PBEsol predicts that La₂NiHgO₆ [R-3] has an average electron effective mass of 2.29 m_0. GFN1-xTB (tight binding) gives Pd7Cd [Fm-3m] an atomic volume of 15.9 Å3/atom. optPBE-vdW predicts that AlNbO₄ (aluminum niobate) [P2₁2₁2] (+1% (100) biaxial strain, out-of-plane dimension fixed) has a strain energy Es of 2.737 meV atom⁻¹ and a mean in-plane stress (negative in compression) of 4.609 GPa. r2SCAN predicts that NbRhCu₂Ni₂ [Imm2] has a Debye temperature ΘD from the average sound velocity of 461.4 K. r2SCAN gives A15 Ta₃Au (-3% (111) biaxial strain, out-of-plane dimension fixed) a theoretical band-gap energy of 0.00 eV. In experiments on unstrained Ta3Au (A15, Pm-3n), the band gap is 0 eV (a metal, no gap). MS-PBEl gives LaScGeN₂O₂ [P3m1] an average electron effective mass of 0.64 m_0. HSE06+D3 gives C12H12N2S2 [P-1] (at 3 GPa) an atomic volume of 8.9 Å3/atom. HSE06+D3(BJ) gives BiSb₃S₂Se₂Te₂ [Cm] (remark: doubtful: the gap is so narrow that the bands may be crossed or inverted) a theoretical band-gap energy of 0.14 eV. PBEsol predicts that Ru₂RhNi₂Co₅ [R-3m] has a heat of formation of 0.26 eV/atom. rev-vdW-DF2 predicts that Ge₈SiC₇ [P3m1] (at a pressure of 2 GPa) has an average DOS within approximately ±0.4 eV of the Fermi level of 0.247 states/eV per atom. rVV10 gives CdPtSn [F-43m] a heat of formation of -0.38 eV/atom. BEEF-vdW gives CoAgCu3 [R3m] (-2% biaxial strain in the (0001) plane) a net magnetization of 0.33 μB per atom. LDA gives BaNi4InO7 [F-43m] (spins up-up-down-down) (remark: doubtful) a magnetic energy difference E − E(FM start) of 30.29 meV per Ni atom. PBEsol gives W₂MoSiC₄ [P3m1] (ordered, space group P3m1, 10% unlike pairs) an atomic volume of 11.9 Å3/atom. HSE06 predicts that La₆InPb₂ [P-62m] has a theoretical band-gap energy of 0.00 eV. LDA gives Mg₂SnS₄ [Cmc2₁] an average electron effective mass of 0.45 m_0.